Calculated properties

r2SCAN gives tetragonal TaHfSi2 (No. 123) a formation energy of -0.3 eV/atom.
rigid-ion Morse (force field) gives rhombohedral Zn2Mg3O5 (No. 166) a lowest zone-centre optic mode frequency (negative when imaginary) of 98.70 1/cm.
AM05 predicts that tetragonal Ag3Co3Fe2 (No. 99) (ε_[100] = +2.4%, uniaxial) has a calculated band gap of 0.0 eV.
LDA gives monoclinic Ni5Pt2Fe3 (No. 12) (ε_biax = +1.5% in the (001) plane) a density of states N(E) averaged over approximately EF ± 0.2 eV of 1.186 states/eV per atom, a near-EF spin polarization of -67.05 % and a maximum spin magnetic moment on a single atom of 2.825 Bohr magnetons.